Computed values

## tetragonal V₂In (I4/mmm), +1.5% uniaxial strain along [001]
r2SCAN results
ab-plane electron-phonon resistivity at 300 K: 12.03 micro-ohm cm
phonon-induced electrical resistivity in the c direction at 300 K: 82.48 micro-ohm cm
electron-phonon mass enhancement parameter λ: 0.277
electron mean free path at 300 K: 7.393 nm

## rhombohedral LuZrPSe (R3m)
r2SCAN results
ab-plane electron-phonon resistivity at 300 K: 45.83 micro-ohm cm
phonon-induced electrical resistivity in the c direction at 300 K: 127.3 micro-ohm cm
electron-phonon mass enhancement parameter λ: 0.229
electron mean free path at 300 K: 8.153 nm

## hexagonal WSn (P6/mmm)
PBEsol results
ab-plane electron-phonon resistivity at 300 K: 30.71 micro-ohm cm
phonon-induced electrical resistivity in the c direction at 300 K: 15.15 micro-ohm cm
electron-phonon mass enhancement parameter λ: 0.488
electron mean free path at 300 K: 5.817 nm

## tetragonal MgRh₂PtB (P4/mmm)
r2SCAN results
ab-plane electron-phonon resistivity at 300 K: 25.90 micro-ohm cm
phonon-induced electrical resistivity in the c direction at 300 K: 35.28 micro-ohm cm
electron-phonon mass enhancement parameter λ: 0.459
electron mean free path at 300 K: 5.230 nm